compound, symmetry, system, method, remark, result
SiGeS4, P-3m1, 1 + 1 superlattice, PET-OMAD-S+D3(BJ) (machine-learned potential), -, second-order elastic constant C44 14.80 GPa; Hill-averaged Poisson ratio 0.246
rhombohedral Ti2In2N, "R-3m, #166", -, mBEEF, -, N(E) within ~0.4 eV of EF 0.516 states/eV per atom
monoclinic K2Au4AsP, "C2, #5", 3/3 superlattice, r²SCAN, -, mean bond length at the P site for 4-fold coordination 2.341 Å; mean bond length at the As site for 4-fold coordination 2.431 Å
trigonal In2As2TeSSe4, "P3m1, #156", 1/1 superlattice, MVS, -, computed band gap Eg 0.59 eV
Sb2SSe2, -, "nanosheet, 180°-twisted bilayer, Se-on-S stacking", r²SCAN+D4, -, ionization potential (IP) 5.35 eV
trigonal CsRbAgCuTe2, "P3m1, #156", 1/1 superlattice, r²SCAN, -, V/N 34.5 Å3/atom
cubic TaCo2, "Fd-3m, #227", -, HSE, doubtful: it includes the strain energy of another functional's geometry, formation energy 0.14 eV/atom
monoclinic Ba2Ca2SeSTe2, "Pm, #6", 1/1 superlattice, r²SCAN, -, crystal density 4.458 g/cm³; ⟨dNN⟩ 3.108 Å; unit-cell parameter a 7.908 Å; unit-cell parameter b 4.546 Å; c 7.913 Å; conventional unit-cell parameter β 109.3 °
orthorhombic SnPbO2, "Pmn2_1, #31", 2/2 superlattice, r²SCAN+rVV10, -, me* 0.37 m_e
orthorhombic BaSrAu2P2, "Pmm2, #25", 2/2 superlattice, HSE12s, -, computed band gap Eg 0.00 eV
orthorhombic AgCu, "Cmmm, #65", -, DFT-LDA, doubtful: it includes the strain energy of another functional's geometry, formation energy 0.08 eV/atom
rhombohedral ScTaN2, "R3m, #160", -, r²SCAN, -, N(E) within ~0.4 eV of EF 0.073 states/eV per atom
tetragonal La2Ir3NiAs2P2, "P-4m2, #115", 1/1 superlattice, r²SCAN, -, formation energy -0.97 eV/atom
orthorhombic Ca2Pb4Te3Se3, "Pmmn, #59", 2/2 superlattice, HSE, -, crystal density 6.746 g/cm³; ⟨dNN⟩ 3.054 Å; unit-cell parameter a 4.455 Å; unit-cell parameter b 13.41 Å; c 12.59 Å; mean bond length at the Te site for 6-fold coordination 3.194 Å
orthorhombic HgSnSe, "Cmme, #67", -, SCAN, -, 589 nm reflectivity 55.33 %; refractive index at a wavelength of 589 nm 4.450; extinction coefficient at 589 nm 3.185; refractive index at a wavelength of 193 nm 0.936; extinction coefficient at 193 nm 1.623
cubic Co2NiAl, "Fm-3m, #225", -, GGA-PBEsol, -, N(E) within ~0.4 eV of EF 1.110 states/eV per atom; spin polarization P close to the Fermi level -56.40 %; maximum local spin moment 0.977 μB
C11b MoGe2, -, -, RPA@r²SCAN, -, formation energy -0.15 eV/atom
rhombohedral CdHgSe2, "R-3m, #166", -, PET-OMAD-S (machine-learned potential), -, V/N 22.6 Å3/atom
ZnGa2Se2S2, Cmm2, 1 + 1 superlattice, PET-OMAD-S (machine-learned potential), -, Debye temperature from elastic constants 303.0 K
tetragonal RhAuCd2In2, "P4mm, #99", 1/1 superlattice, r²SCAN-L, -, N(E) within ~0.4 eV of EF 0.495 states/eV per atom
hexagonal Cu2AlGaO4, "P-6m2, #187", 2/2 superlattice, MACE-MPA-0 (machine-learned potential), -, bulk modulus B 151 GPa
orthorhombic Hf2ZrScNb4, "Cmm2, #35", 2/2 superlattice, optB86b-vdW, -, N(E) within ~0.4 eV of EF 1.498 states/eV per atom
NaLiCa2Cl6, R3, 1 + 1 superlattice, MN12-SX, -, computed band gap Eg 6.49 eV
trigonal NiSnBi2, "P3m1, #156", -, WC, -, N(E) within ~0.4 eV of EF 0.633 states/eV per atom